PBEsol run on cubic AlP, Sb(P), uncharged finished: Sb–Al distance to the 4 nearest Al neighbors = 2.57 Å, Sb–Al stretching force constant for the 4 nearest Al neighbors = 7.0 eV/Å²